Calculated properties

At the LC-ωPBE-D3(BJ)/SMD//B3LYP-D4 level, the aqueous cleavage of the Si-O bond of SiF3-OSi(OH)3 (a cluster model of SiO2) by water (helped by ethylenediamine) (3 further explicit waters, etchant at 1 mol/L, associative path) (remark: this method missed its lab check; the change with temperature is unreliable) shows a log10 of the Eyring rate constant per bond (s⁻¹) at 80 °C and 1 M etchant of 6.7.